* InMe3 adsorbed on bare Ag(111), non-dissociative adsorption, θ = 0.87 nm⁻²: r2SCAN+rVV10 shortest In(adsorbate)-Ag(surface) bond length 3.02 Å, largest-magnitude change in In-C bond length on adsorption (signed) 0.038 Å